When K$_2$ZnGeCl$_6$ [R3, no. 146] is calculated with B3LYP, the lowest zone-center optical phonon frequency (negative if imaginary) is 36.10 cm⁻¹. When RbC$_2$N$_2$I$_3$ [Pmmn, no. 59] is calculated with HSE06 hybrid DFT, the calculated smallest direct gap is 4.388 eV. We ran HSEsol on WPd$_2$ [Immm, no. 71] ((001) plane strained biaxially by +3%) and found that its density of states N(E) averaged over approximately E$_F$ ± 0.2 eV is 0.426 states/eV per atom, its Fermi velocity averaged over the Fermi surface is 6.736 10⁵ m/s, its E$_{strained}$ − E$_{unstrained}$ is 42.64 meV per atom and its average in-plane normal stress (+ tensile, − compressive) is 14.96 GPa. When KNaLiAlH$_6$ [F-43m, no. 216] is calculated with r2SCAN meta-GGA, the calculated VBM–CBM gap is 3.16 eV. When Ag$_2$CdGeSe$_4$ [I-4, no. 82] is calculated with r2SCAN meta-GGA, the hole conductivity effective mass (directional harmonic mean) is 0.251 mₑ. We ran OFR2 on SrAlO$_3$ [Pm-3m, no. 221] (applied [110]–[001] shear of +1.5%) and found that its density of states N(E) averaged over approximately E$_F$ ± 0.2 eV is 0.748 states/eV per atom, its E$_{strained}$ − E$_{unstrained}$ is 0.543 meV per atom and its τ is 1.102 GPa. When GaB$_3$N$_4$ [P-43m, no. 215] is calculated with r2SCAN meta-GGA, the lattice thermal conductivity (κ$_{xx}$ + κ$_{yy}$ + κ$_{zz}$)/3 at 300 K is 85.90 W m-1 K-1 and the isotopically pure lattice thermal conductivity κ$_{pure}$ at 300 K, averaged over x, y and z is 94.06 W m-1 K-1. When CaScCu$_2$Si$_2$ [P-3m1, no. 164] is calculated with HSE06 hybrid DFT, the compression modulus is 79 GPa. When ZrTiTa$_4$Mo$_6$ [C2/m, no. 12] (at a pressure of 5 GPa) is calculated with PET-OMat-S (machine-learned potential) (remark: without LO-TO splitting), the top zone-centre optical mode is 254 cm⁻¹. When MgZn3Cl8 [C2] is calculated with r2SCAN meta-GGA, the low-frequency dielectric constant is 4.7. When ordered RuAl$_{0.75}$In$_{2.25}$ [P1, no. 1] (+2.4% (001) biaxial strain, out-of-plane dimension fixed) is calculated with HSE06 hybrid DFT, the calculated smallest direct gap is 0.946 eV. We ran DFT (PBEsol) on NbVN$_2$ [Imm2, no. 44] (under uniaxial strain of -1.2% in the [001] direction) and found that its maximum first-shell Nb–neighbour separation r$_{max}$ is 2.153 Å and its mean strain normal to the load axis is 0.274 %. When γ-P$_3$N$_5$ [Imm2, no. 44] (uniaxial [100] strain of -3%, laterally clamped) is calculated with AM05, the calculated smallest direct gap is 3.297 eV. When V$_5$Pt [Cmmm, no. 65] is calculated with optB88-vdW (remark: doubtful: it includes the strain energy of another functional's geometry), the E$_{form}$ is -0.26 eV per atom. We ran MACE-MPA-0 (machine-learned potential) on ZrGe2 [Cmcm] and found that its lowest zone-center optical phonon frequency (negative if imaginary) is 95.74 cm⁻¹. We ran AM05 on wurtzite BeS [P6$_3$mc, no. 186] (at a pressure of 3 GPa) and found that its calculated smallest direct gap is 5.066 eV. When IrAsTe [Pmn2$_1$, no. 31] is calculated with r2SCAN meta-GGA, the polycrystalline shear modulus in the Voigt-Reuss-Hill approximation is 88.21 GPa, the VRH Young's modulus is 219.9 GPa, the isotropic Poisson ratio (VRH) is 0.247, the polycrystalline P-wave velocity is 4.982 km/s and the transverse elastic wave velocity in the polycrystal is 2.889 km/s. When Hf$_4$AgC$_2$S [P-6m2, no. 187] is calculated with BEEF-vdW, the calculated VBM–CBM gap is 0.00 eV. We ran r2SCAN meta-GGA on NiGe [P2$_1$3, no. 198] and found that its density of states N(E) averaged over approximately E$_F$ ± 0.2 eV is 0.382 states/eV per atom. When Ca$_2$AgIn [P4/mmm, no. 123] is calculated with DFT (PBEsol), the density of states N(E) averaged over approximately E$_F$ ± 0.2 eV is 0.651 states/eV per atom, the polycrystalline shear modulus in the Voigt-Reuss-Hill approximation is 19.52 GPa, the VRH Young's modulus is 50.48 GPa, the C11 is 79.35 GPa, the C12 is 8.77 GPa and the C13 is 32.66 GPa. We ran r2SCAN meta-GGA on ordered Sn$_{0.5}$Si$_{0.125}$Ge$_{0.375}$ [Cm, no. 8] and found that its E$_{form}$ is 0.07 eV per atom. When ScInS$_2$ [P6$_3$/mmc, no. 194] is calculated with PET-OMAD-S (machine-learned potential), the Debye temperature from elastic constants is 316.5 K. When Ba2ZrPbO6 [I4/m] is calculated with DFT (PBEsol) (remark: doubtful), the hole conductivity effective mass (directional harmonic mean) is 2.668 mₑ. We ran PBEsol+D3(BJ) on Rb$_3$NaAuICl$_2$ [Pm, no. 6] and found that its E$_{form}$ is -1.43 eV per atom. We ran r2SCAN+rVV10 on NiO$_2$F$_2$ [P-1, no. 2] and found that its mean atomic volume is 10.8 Å3/atom. We ran MACE-MPA-0 (machine-learned potential) on A15 Fe [Pm-3n, no. 223] ((001) plane strained biaxially by +1.2%) and found that its lowest zone-center optical phonon frequency (negative if imaginary) is 125.2 cm⁻¹. When Cu$_2$Co$_2$PtMn [P4/mmm, no. 123] is calculated with r2SCAN meta-GGA, the magnetization M is 1.35 μB per atom. When YZrZn$_2$ [Fm-3m, no. 225] is calculated with r2SCAN meta-GGA, the unit-cell edge length a is 6.880 Å, the density is 6.342 g cm⁻³ and the average nearest-neighbor distance ⟨d$_{NN}$⟩ is 2.979 Å. When Mg$_3$SnTe$_4$ [R-3m, no. 166] is calculated with r2SCAN meta-GGA, the mean atomic volume is 28.0 Å3/atom. We ran HSE06 hybrid DFT on GeSn3O4 [Amm2] and found that its calculated VBM–CBM gap is 0.57 eV. When BaBeSbH [P3m1] is calculated with DFT-LDA, the CBM effective mass is 0.86 mₑ. When Mg2Sc4Pd3Zn3 [Imm2] is calculated with r2SCAN meta-GGA, the density is 5.852 g cm⁻³, the average nearest-neighbor distance ⟨d$_{NN}$⟩ is 2.791 Å, the unit-cell edge length a is 4.632 Å, the cell parameter along the b axis is 13.90 Å, the lattice parameter c is 6.556 Å and the average distance d$_{avg}$ from Sc to the 8 nearest atoms is 2.830 Å.